We ran DFT-r2SCAN on TaCo$_4$Al$_3$ in P4/mmm and found that its computed band-gap energy is 0.00 eV.

We ran PBEsol+DMFT on Li$_3$NbS$_2$Se$_2$ in Cmm2 ((100) plane strained biaxially by +0.8%) and found that its computed band-gap energy is 2.64 eV.

We ran DFT-HSE06 on PbCdSnS$_3$ in P3m1 and found that its computed band-gap energy is 0.93 eV.

As measured, Ba0.5Sr0.5TiO3 (alloy, Pm-3m) has an optical gap of 3.96 eV (film). When BaSrTi2O6 in P4mm (+1.6% biaxial strain in the (001) plane) is calculated with HSEsol, the computed band-gap energy is 3.12 eV.

We ran DFT-PBEsol on In$_3$AuAl$_3$Ge$_2$ in P$\bar{6}$2m and found that its computed band-gap energy is 0.00 eV.

In the lab, ZnS (P63mc) shows a band gap of 3.91 eV (2H, 2 K, gap at Gamma). When hexagonal ZnS is calculated with HSE06@PBE, the computed band-gap energy is 3.38 eV.

We ran DD-RSH-CAM on IrC$_6$N$_6$H$_3$ in P$\bar{3}$1m and found that its computed band-gap energy is 9.30 eV.

When Au2SnBi in P-3m1 is calculated with BEEF-vdW, the computed band-gap energy is 0.00 eV.

When Ba$_3$GeSe$_4$ in P4/mmm (same cell size and shape as Ba$_3$GeS$_4$) is calculated with DFT-HSE06, the computed band-gap energy is 1.66 eV.

When Pb3SnSe3Te in Amm2 (-2% biaxial strain in the (001) plane) is calculated with TASK, the computed band-gap energy is 0.37 eV.

We ran M06-SX on In$_3$LaAs$_2$ in P$\bar{3}$m1 and found that its computed band-gap energy is 0.00 eV.

When InCrFBrCl in Pmm2 (spin-restricted) is calculated with DFT-PBEsol, the computed band-gap energy is 0.00 eV.

When C$_6$H$_{18}$Cr$_2$N$_{12}$ in R$\bar{3}$ (uniaxial [1$\bar{1}$00] strain of +1.6%, laterally clamped) is calculated with DFT-HSE06, the computed band-gap energy is 4.71 eV.

When B5PAs3Sb in R3m (-1% biaxial strain in the (0001) plane) is calculated with r2SCAN+D3(BJ), the computed band-gap energy is 0.52 eV.

We ran PBEsol+SOC on CuIrNiAl in Pmmm and found that its computed band-gap energy is 0.00 eV.

We ran HISS on Ba$_5$Mg in C2/m and found that its computed band-gap energy is 0.00 eV.

When Lu$_3$Pb$_7$ in Cmmm is calculated with DFT-HSE06, the computed band-gap energy is 0.00 eV.

In experiments on unstrained Cu2HgSnSe4 (tetragonal, I-42m), the band gap is 0.17 eV. We ran DFT-HSE06 on stannite Cu2HgSnSe4 in I-42m (+1.2% biaxial strain in the (001) plane) and found that its computed band-gap energy is 0.26 eV.

When Mn$_2$CoIn in F$\bar{4}$3m is calculated with SOGGA (remark: doubtful), the computed band-gap energy is 0.00 eV.

When HgPbSSe in P2/m is calculated with HSE03, the computed band-gap energy is 1.51 eV.

When SnGe3C2 in P3m1 is calculated with WC, the computed band-gap energy is 0.00 eV.

When CoIrPt4Al8 in C2/m (-2.4% biaxial strain in the (010) plane, other dimensions held) is calculated with r2SCAN+rVV10, the computed band-gap energy is 0.00 eV.

We ran M05-2X on AuGaS$_2$ in P4$_2$/m and found that its computed band-gap energy is 6.75 eV.

When SrNi2Ga5 in Immm is calculated with HSE12s, the computed band-gap energy is 0.00 eV.